First-principles data

| crystal | case | functional | remark | result |
|---|---|---|---|---|
| clean amorphous InGaZnO4 surface | Si atom (bonded to 2 N and 2 C) of intact adsorbed SiMe2(NMe2)2, coverage 0.86 per nm² | HSE06 ΔSCF on r²SCAN+rVV10 geometries | its lab check passed, but had no case like this; one small patch, and a learned potential made the glass | core-level Si 2p3/2 binding energy (from the vacuum level of the adsorbate-free surface, calibrated to one measured line) 108.00 eV |
| dried amorphous SiO2, with strained, exposed Si and 1.4 free OH per nm² | Si atom (in H5Si2; bonded to 3 H and Si) of reacted Si2H6 (split into H5Si2 (on O) and H (on Si)), coverage 0.69 per nm² | HSE06 ΔSCF on r²SCAN+rVV10 geometries | its lab check passed, but had no case like this; one small patch, and a learned potential made the glass; the surface is metastable, as it has a lower form; other products may be lower | core-level Si 2p3/2 binding energy (from the vacuum level of the adsorbate-free surface, calibrated to one measured line) 105.85 eV; core-level Si 2p3/2 binding-energy shift (relative to the substrate's own line) -3.00 eV |
| bare Si(100), with buckled dimers (p(2×2)) | surface Si atom (bonded to 3 Si, and to O of the adsorbate; 0.7 Å below the adsorbate-free surface's top heavy atom) beside intact adsorbed SOCl2, coverage 0.85 per nm² | r²SCAN ΔSCF on r²SCAN+rVV10 geometries | its lab check passed, but had no case like this; at best metastable, as a reacted form is lower; a bond of the surface opens | core-level Si 2p3/2 binding energy (from the vacuum level of the adsorbate-free surface, calibrated to one measured line) 105.40 eV; core-level Si 2p3/2 binding-energy shift (relative to the substrate's own line) 1.16 eV; initial-state part of the Si 2p3/2 shift (relative to the substrate's own line) 1.01 eV; final-state (screening) part of the Si 2p3/2 shift (relative to the substrate's own line) 0.15 eV |
| bare, unpassivated NiSi(010) (space group No. 62, Pnma setting, b shortest) | Si atom (bonded to 2 H and N, and to 2 Ni and Si of the surface) of intact adsorbed SiH3(NiPr2), coverage 0.89 per nm² | PBEsol ΔSCF on r²SCAN+rVV10 geometries | its lab check passed, but had no case like this; the thin slab distorts; the surface is metastable, as it has a lower form | core-level Si 2p3/2 binding energy (from the Fermi level, calibrated to one measured line) 100.89 eV; core-level Si 2p3/2 binding-energy shift (relative to the substrate's own line) 1.12 eV |
| bare CoSi2(111), ending in a Si-Co-Si trilayer | surface Si atom (bonded to H, 3 Co and 3 Si; 0.1 Å below the adsorbate-free surface's top heavy atom) beside reacted SiH3(NEt2) (split into C4H12NSi (on Co and Si) and H (on Co and Si)), coverage 0.91 per nm² | PBEsol ΔSCF on r²SCAN+rVV10 geometries | its lab check passed, but had no case like this; other products may be lower | core-level Si 2p3/2 binding energy (from the Fermi level, calibrated to one measured line) 99.35 eV; core-level Si 2p3/2 binding-energy shift (relative to the substrate's own line) -0.23 eV |
| β-Si3N4(0001) with 6.0 F and 6.0 NH per nm² | surface Si atom (bonded to 4 N; 2.7 Å below the surface's top heavy atom; one of 9 alike) | r²SCAN ΔSCF on r²SCAN+rVV10 geometries | its lab check passed, but had no case like this | core-level Si 2p3/2 binding energy (from the vacuum level, calibrated to one measured line) 106.91 eV |
| bare TiSi2 (001) substrate (C54 phase) | surface Si atom (bonded to 2 Si and 4 Ti, and to Ru of the adsorbate; 0.1 Å above the adsorbate-free surface's top heavy atom) beside intact adsorbed RuCp2, coverage 0.64 per nm² | RPBE ΔSCF on r²SCAN+rVV10 geometries | its lab check passed, but had no case like this; the thin slab distorts; the surface is metastable, as it has a lower form; partly dissociated, with a bond stretched by over 18% | core-level Si 2p3/2 binding energy (from the Fermi level, calibrated to one measured line) 99.34 eV; core-level Si 2p3/2 binding-energy shift (relative to the substrate's own line) 0.26 eV |
| bare Ru(0001) surface | Si atom (bonded to H and 3 Cl) of intact adsorbed SiHCl3, coverage 0.99 per nm² | r²SCAN ΔSCF on r²SCAN+rVV10 geometries | its lab check passed, but had no case like this; at best metastable, as a reacted form is lower | core-level Si 2p3/2 binding energy (from the Fermi level, calibrated to one measured line) 103.07 eV |
| amorphous Al2O3 with 7.2 OH per nm² | Si atom (bonded to 3 H and N) of intact adsorbed SiH3(NEt2), coverage 0.90 per nm² | HSE06 ΔSCF on r²SCAN+rVV10 geometries | its lab check passed, but had no case like this; one small patch, and a learned potential made the glass; the surface is metastable, as it has a lower form | core-level Si 2p3/2 binding energy (from the vacuum level of the adsorbate-free surface, calibrated to one measured line) 106.83 eV |
| pristine (-111) facet of m-ZrO2 | Si atom (bonded to 3 C and Cl) of intact adsorbed SiMe3Cl, coverage 0.75 per nm² | r²SCAN ΔSCF on r²SCAN+rVV10 geometries | its lab check passed, but had no case like this; at best metastable, as a reacted form is lower | core-level Si 2p3/2 binding energy (from the vacuum level of the adsorbate-free surface, calibrated to one measured line) 106.77 eV |
| Si0.5Ge0.5(100)-(2×1):H with one H per dimer atom | surface Si atom (bonded to H, Ge and Si, and to C of the adsorbate; 0.1 Å below the adsorbate-free surface's top heavy atom) beside reacted InMe3 (split into CH3In (on Ge) and 2 × CH3 (on Si)), coverage 0.82 per nm² | HSE06 ΔSCF on r²SCAN+rVV10 geometries | its lab check passed, but had no case like this; one random arrangement of the alloy; other products may be lower | core-level Si 2p3/2 binding energy (from the vacuum level of the adsorbate-free surface, calibrated to one measured line) 104.32 eV; core-level Si 2p3/2 binding-energy shift (relative to the substrate's own line) 0.31 eV |
| bare TiN(100) | Si atom (bonded to N and 3 C) of intact adsorbed trimethyl(pyrrolidino)silane, coverage 0.86 per nm² | RPBE ΔSCF on r²SCAN+rVV10 geometries | its lab check passed, but had no case like this; the hole is probably overscreened in this small cell | core-level Si 2p3/2 binding energy (from the Fermi level, calibrated to one measured line) 102.36 eV |